Simulation summary

According to r2SCAN+rVV10, Pd(acac)2 adsorbed on α-cristobalite SiO2(101) with 4.9 single silanols per nm² (coverage 0.61 per nm², intact) has a net charge of the adsorbed species by Bader partitioning of 0.10 e and an adsorption-induced vacuum level shift of -0.69 eV.
According to r2SCAN+rVV10//rev-vdW-DF2, AlCl2I adsorbed on the Al/Ni-terminated NiAl(110) surface (remark: the same calculation in rev-vdW-DF2 missed its lab check; a pose with a barely broken bond is lower; some starts fell apart, so it may be short-lived) has an E_ads (negative if bound) of -1.98 eV and a formation energy ΔEf with respect to solid aluminum and gaseous HCl, HI and H2 of -5.00 eV.
At the rev-vdW-DF2//r2SCAN+rVV10 level, Ta(NMe2)5 adsorbed on Ge(100)-(2×1), with one Cl on each dimer atom (adsorbed without dissociation, 0.78/nm²) (remark: not checked against measurements; the gap nearly closes, so it's sensitive to the cell and method) shows an adsorption energy E_ads (negative = exothermic) of -0.73 eV.
At the HSE06 hybrid DFT level, Zn on Ga's site next to Zn on Ga's site in InGaZnO4 (P2/m) (Ga and Zn ordered in rows, charge 0, spin 1, about C2h symmetry, nucleus: In with 6 O at 2.15 to 2.21 Å, 4.62 Å from the atom with the most spin, mean of 4 alike) (remark: the isotropic part lacks core polarization) shows an isotropic part of the ¹¹⁵In hyperfine interaction of -6.71 MHz and an anisotropic ¹¹⁵In hyperfine interaction constant b (A∥ = a + 2b) of 0.23 MHz.
At the HSE06 on r2SCAN+rVV10 geometries level, antipolar orthorhombic (Pbca) ZrO2 doped with 6.25 cat.% Ge (epitaxially strained to the (001) plane of the polar phase at 0% biaxial strain, in its own lowest-energy orientation, single Zr30Ge2O64 SQS) (remark: not checked against measurements) shows an energy referenced to the polar Pca21 film of 36.5 meV per formula unit.
According to HSE06-D3(BJ)//r2SCAN+rVV10, the reaction OH* + MeSO3H → O3SMe* + H2O (surface group's replacement) on hydroxylated wz-ZnO(0001) with 5.6 bridging OH per nm² (1.08 nm² surface cell) (remark: not checked against measurements; the polar slab has an unscreened field) has a reaction energy for the lowest-energy site found, between separated reactants and separated products of -1.94 eV.
At the RPBE ΔSCF on r2SCAN+rVV10 geometries level, an O atom (bonded to 3 Al of the surface; one of 2 alike) of reacted O2 (split into 2 × O (on Al)) on clean Al(111) (θ = 0.91 nm⁻²) (remark: not checked against measurements; other products may be lower) shows an O 1s binding energy shift relative to O bonded to 2 H in gas-phase H2O, with the work function of the adsorbate-free surface added of -5.01 eV.
At the B3LYP-D4/C-PCM level, the aqueous cleavage of the Si-O bond of Si(CH3)3-OSiH3 (a cluster model of a low-k organosilicate) by HF (3 further explicit waters, etchant at 1 mol/L, associative path) (remark: this method missed its lab check) shows a free-energy increase ΔG at 25 °C between the two states identified by ωB97M-V as setting the barrier of 120.2 kJ mol⁻¹.
According to PBE0-D3(BJ)//ωB97X-D3(BJ), the gas-phase ion-pair dissociation e⁻ + NHBr → NH⁺ + Br⁻ + e⁻ (remark: not checked against measurements; a ground state's spin is unsure) has a thermochemical threshold Eth(0 K) of 12.67 eV.
According to r2SCAN meta-GGA, an O atom (neighbours In at 2.08 Å (which has 5 O), In at 2.15 Å (6 O), In at 2.15 Å (6 O); 3.3 Å from the defect) at an O vacancy holding one H (charge +1; as H on metal; the missing O was bonded to 3 In; nearest metals In at 2.3 Å, In at 2.7 Å, In at 2.8 Å, In at 2.8 Å and In at 3.6 Å) in In2O3 with an amorphous structure (remark: such values missed their lab check; a learned potential made the glass) has a ¹⁷O C_Q of 5.56 MHz and an EFG asymmetry parameter η of 0.34.
According to DFT (PBEsol), layered hexagonal (held flat) AlN with B on 2.08% of the cation sites (stress-free, one quasi-random Al47BN48 cell) (remark: not checked against measurements) has an energy referenced to the wurtzite polymorph of 204.6 meV per formula unit.
At the PBEsol ΔSCF on HSE06 geometries level, a Hf atom (bonded to 7 O at 1.91 to 2.48 Å; 2.2 Å from the defect's centre; 1.1 Å into the orthorhombic Hf0.5Zr0.5O2 from the interface) at an O vacancy (charge +2; 1.8 Å into the orthorhombic Hf0.5Zr0.5O2 from the interface) in a stack of orthorhombic Hf0.5Zr0.5O2(100) on amorphous SiO2 (remark: atoms' shifts narrowly missed their lab check; one small model of the interface; the alloy is an ordered stand-in; the frozen core made Hf's shifts 21% too large in test molecules) shows a Hf 4f core-level shift (CLS) referenced to the same atom in the defect-free cell of 0.67 eV, an initial-state term of ΔEB(Hf 4f) relative to the same atom in the defect-free model of 0.69 eV and a Hf 4f chemical shift due to final-state effects, relative to the same atom in the defect-free system of -0.02 eV.
According to ωB97X-D3(BJ), gaseous LaOF (name: fluorooxolanthanum) has a d(La–O) of 1.922 Å, a d(La–F) of 2.190 Å and a F-La-O bond angle of 113 °.
At the r2SCAN meta-GGA level, a Zn atom (bonded to 4 O; 2.76 Å from the defect) at an O vacancy holding two H (charge 0; as two H on metals; the missing O was bonded to 1 Ga and 3 Zn; nearest metals Zn at 2.0 Å, Zn at 2.1 Å, Ga at 2.6 Å, Zn at 2.8 Å and Zn at 3.3 Å) in amorphous phase of In-Ga-Zn-O with 1:3:6 cation stoichiometry (remark: not checked against measurements; a learned potential made the glass; with the core hole its sign may differ) shows an initial-state ΔBE(Zn 1s) vs. the Zn mean in the defect-free film of 0.12 eV and a Zn 1s BE shift (initial state only, same atom, defective minus pristine) of 0.38 eV.
According to DFT (PBEsol), IrTiSi (Pnma) (crystal structure from r2SCAN, cell edges b, a, c in order of increasing length) has a ρ₀λ product along a (constant mean free path approximation) of 22.0 ×10⁻¹⁶ Ω m², a b-axis ρ₀λ figure of merit in the constant-mean-free-path approximation of 17.6 ×10⁻¹⁶ Ω m², a ρ₀λ product along c (constant mean free path approximation) of 14.4 ×10⁻¹⁶ Ω m² and a resistivity-mean free path product ρλ in the constant-λ approximation (from the orientationally averaged conductivity) of 17.5 ×10⁻¹⁶ Ω m².
At the PBE0-D3(BJ) on r2SCAN+rVV10 geometries level, the reaction Si-N + NH3 → Si-NH2 + H-N of one molecule with one Si-N bond in amorphous-phase Si2N2O (single typical site: bond length 1.72 Å, Si under attack with 4 N neighbors, departing N with 3 Si neighbors and angles to the bond of 118° and 128°) (remark: a learned potential made the glass) shows a computed Eg(Γ) before the molecule arrives of 4.96 eV and a computed Γ-point electronic gap of the cell in the initial state (molecule in place, not yet reacted) of 5.18 eV.